First-principles data

| Compound | Symmetry | Case | experiment | Theory | Result |
|---|---|---|---|---|---|
| vanadium molybdenum germanide V2MoGe6 | C222 | - | - | PET-OMAD-S (machine-learned potential) | lowest optical phonon at the zone centre (negative if imaginary) 122.7 cm⁻¹ |
| intermetallic Fe2PtMn2Ni2 | C2/m | - | - | MACE-MPA-0 (machine-learned potential) | lowest optical phonon at the zone centre (negative if imaginary) 114.8 cm⁻¹ |
| intermetallic Fe7Co | I4/mmm | - | - | DFT-PBEsol | lowest optical phonon at the zone centre (negative if imaginary) 209.7 cm⁻¹ |
| cesium strontium antimonide CsSrSb | P6_3/mmc | - | - | DFT (LDA) | lowest optical phonon at the zone centre (negative if imaginary) 48.49 cm⁻¹ |
| yttrium cobalt ruthenium germanide Y2Co3RuGe4 | P-4m2 | - | - | PET-OMat-S (machine-learned potential) | lowest optical phonon at the zone centre (negative if imaginary) 78.92 cm⁻¹ |
| NbRu2Al | P4/mmm | - | - | DFT-PBEsol | lowest optical phonon at the zone centre (negative if imaginary) 157.0 cm⁻¹ |
| Ba4Ga3Pb | Pmm2 | - | - | MACE-MPA-0 (machine-learned potential) | lowest optical phonon at the zone centre (negative if imaginary) 13.65 cm⁻¹ |
| strontium nickel oxide Sr3Ni2O5 | Immm | - | - | MACE-MPA-0 (machine-learned potential) | lowest optical phonon at the zone centre (negative if imaginary) 66.04 cm⁻¹ |
| Ti5MoCu2 | I4/mmm | - | - | EAM (force field) | lowest optical phonon at the zone centre (negative if imaginary) 102.2 cm⁻¹ |
| manganese iron germanide Mn2FeGe3 | Cmmm | - | - | PET-OMat-S (machine-learned potential) | lowest optical phonon at the zone centre (negative if imaginary) 138.2 cm⁻¹ |
| intermetallic MoCo2Ni | I-4m2 | - | - | EAM (force field) | lowest optical phonon at the zone centre (negative if imaginary) 137.2 cm⁻¹ |
| intermetallic Ni2InBi | P4mm | - | - | DFT-PBEsol | lowest optical phonon at the zone centre (negative if imaginary) 58.14 cm⁻¹ |
| ordered In0.2Al0.8Sb0.4As0.6 | I-4m2 | - | - | SevenNet-0 (machine-learned potential) | lowest optical phonon at the zone centre (negative if imaginary) 47.29 cm⁻¹ |
| intermetallic AgIn6Sn | P4/mmm | - | - | DFT-PBEsol | lowest optical phonon at the zone centre (negative if imaginary) 11.15 cm⁻¹ |
| intermetallic AuAg4 | I4/m | - | - | DFT (LDA) | lowest optical phonon at the zone centre (negative if imaginary) 105.5 cm⁻¹ |
| Ca2TeSe2 | I4/mmm | - | - | MACE-MPA-0 (machine-learned potential) | lowest optical phonon at the zone centre (negative if imaginary) 41.37 cm⁻¹ |
| H-type La2Si2O7 | P-1 | -1.6% [010] uniaxial strain | unstrained La2Si2O7 (phase not stated): refractive index = 1.762 (at 589 nm, greatest principal value) | DFT (r2SCAN) | lowest optical phonon at the zone centre (negative if imaginary) 52.54 cm⁻¹; mean electronic relative permittivity 3.477; long-wavelength refractive index (mean over directions) 1.865 |
| intermetallic CoPt5Zn4 | P4/mmm | - | - | rVV10 | lowest optical phonon at the zone centre (negative if imaginary) 37.31 cm⁻¹ |
| C18H8B2N4O4 | P-1 | - | - | r²SCAN+D3(BJ) | lowest optical phonon at the zone centre (negative if imaginary) 38.04 cm⁻¹ |
| intermetallic CaIn2Bi2 | P6_3/mmc | - | - | hybrid DFT (HSE06) | lowest optical phonon at the zone centre (negative if imaginary) 23.06 cm⁻¹ |
| intermetallic NbRh2 | Fd-3m | - | - | HSE12 | lowest optical phonon at the zone centre (negative if imaginary) -145.2 cm⁻¹ |
| intermetallic Ta6IrRh | Pm-3 | - | - | DFT-PBEsol | lowest optical phonon at the zone centre (negative if imaginary) 91.82 cm⁻¹ |
| Ba3Al2Ge2 | Immm | - | - | PET-MAD-S 1.6 (machine-learned potential) | lowest optical phonon at the zone centre (negative if imaginary) 53.18 cm⁻¹ |
| CuCd2InSe4 | I-42m | - | - | PET-OMAD-S+D3(BJ) (machine-learned potential) | lowest optical phonon at the zone centre (negative if imaginary) 42.14 cm⁻¹ |
| intermetallic HfPdCu | I4mm | - | - | DFT-PBEsol | lowest optical phonon at the zone centre (negative if imaginary) 140.6 cm⁻¹ |
| Mg3YLu2Pd2Au | Amm2 | - | - | PET-OMat-S (machine-learned potential) | lowest optical phonon at the zone centre (negative if imaginary) 53.47 cm⁻¹ |
| intermetallic HfAg8 | I4/mmm | - | - | DFT-PBEsol | lowest optical phonon at the zone centre (negative if imaginary) 87.05 cm⁻¹ |
| MgNiPtIn | P4/mmm | - | - | SevenNet-0 (machine-learned potential) | lowest optical phonon at the zone centre (negative if imaginary) 45.11 cm⁻¹ |
| lead manganese tungsten oxide PbMnWO6 | P312 | - | - | MACE-MPA-0 (machine-learned potential) | lowest optical phonon at the zone centre (negative if imaginary) 63.59 cm⁻¹ |
| intermetallic Sc3Au2Cu | P-3m1 | - | - | DFT-PBEsol | lowest optical phonon at the zone centre (negative if imaginary) 29.56 cm⁻¹ |
| cerium titanium oxide Ce2TiO6 | P-3m1 | - | - | r²SCAN+rVV10 | lowest optical phonon at the zone centre (negative if imaginary) -255.4 cm⁻¹ |
| intermetallic Y3PdLi2 | P4/mmm | - | - | PET-OMat-S (machine-learned potential) | lowest optical phonon at the zone centre (negative if imaginary) 60.76 cm⁻¹ |